| Crystal | Symmetry | Case | Functional | Remark | Surface energy [J/m²] |
|---|---|---|---|---|---|
| orthorhombic CaTiO3 | Pnma | (120) surface | r2SCAN | - | 1.26 |
| CsNdCdTe3 | Cmcm, no. 63 | (0 1 0) slab | r2SCAN+rVV10 | - | 0.28 |
| NH4HCO2 | Pc | (11-1) surface | r2SCAN+rVV10 | - | 0.27 |
| D022 tantalum trialuminide | - | (1 1 0) slab | r2SCAN | - | 2.02 |
| sodium orthosilicate (Na4SiO4) | P-1, no. 2 | (1 0 -1) slab | r2SCAN | - | 0.61 |
| rhodium metal (Rh) | Fm-3m, no. 225 | (3 3 1) slab | r2SCAN | - | 2.60 |
| Cu2Cr3TiS8 | R-3m | (01-15) surface | r2SCAN | - | 0.80 |
| Gd2Ni2Al | Immm, no. 71 | (1 1 2) slab | r2SCAN | - | 1.24 |
| KCl5 | P-1 | (1-10) surface | r2SCAN+rVV10 | - | 0.17 |
| YZr4N4 | C2/m | (201) surface | r2SCAN | - | 1.56 |
| Ti5Si4 | P41212, no. 92 | (1 1 0) slab | r2SCAN | - | 2.04 |
| Rb4HgS3 | Cc, no. 9 | (0 0 1) slab | r2SCAN | may be polar | 0.30 |
| Sc5SiTe5 | C2/m, no. 12 | (0 1 0) slab | r2SCAN+rVV10 | - | 0.54 |
| CoAl2F9 | P-3m1 | (11-21) surface | r2SCAN | may be polar | 0.81 |
| TiIn | P4/mmm | (201) surface | r2SCAN | - | 1.44 |
| Ti5AlSb2 | I4/mcm, no. 140 | (3 2 1) slab | r2SCAN | - | 1.69 |
| TiTaC2 | P4/mmm | (110) surface | r2SCAN | - | 1.68 |
| CaRu2GeN | Cmcm | (112) surface | r2SCAN | - | 1.33 |
| SrLa2Se4 | I-42d | (100) surface, another cut | r2SCAN | may be polar | 0.84 |
| V8Ga | I4/mmm, no. 139 | (3 0 1) slab | r2SCAN | - | 2.40 |
| Ti3Pd5 | P4/mmm, no. 123 | (0 0 1) slab | r2SCAN | - | 1.95 |
| tin niobate (SnNb2O6) | C2/c, no. 15 | (1 1 0) slab | r2SCAN | - | 0.69 |
| LaAgNb2O7 | I-4m2 | (001) surface | r2SCAN | - | 0.49 |
| Tl4SeI2 | Pbam, no. 55 | (0 4 1) slab | r2SCAN+rVV10 | - | 0.26 |
| dichromium boride (Cr2B) | I4/mcm, no. 140 | (1 1 0) slab, spin polarisation off | r2SCAN | - | 4.12 |
| Mn2CoB2 | Cmmm, no. 65 | (1 3 1) slab | r2SCAN | - | 2.71 |
| AgGaO2 | Pna21 | (320) surface | r2SCAN | may be polar | 1.02 |
| Sr4Ni3C5 | C2/m, no. 12 | (2 0 1) slab, spin polarisation off | r2SCAN | - | 0.95 |
| cadmium chromate (CdCrO4) | Cmcm, no. 63 | (1 1 2) slab, spin polarisation off | r2SCAN | - | 0.45 |
| MgHgTe2 | R3m, no. 160 | (10-14) slab | r2SCAN | - | 0.31 |
| ZnSnAsP | Cc, no. 9 | (2 2 -3) slab | r2SCAN+rVV10 | - | 0.92 |
| MnNiAl2 | P4/mmm, no. 123 | (1 0 1) slab | r2SCAN | - | 1.93 |